Simulation summary

## hexagonal Hf₃P₂S₃ (P-62m), biaxially strained by +0.5% in the (0001) plane
PBEsol results
density of electronic states g(E) within roughly 0.2 eV on either side of the Fermi level: 0.146 states/eV per atom

## trigonal Al₄Te₂SeS (P3m1), under 2 GPa pressure
r2SCAN results
calculated direct gap Eg,dir: 1.708 eV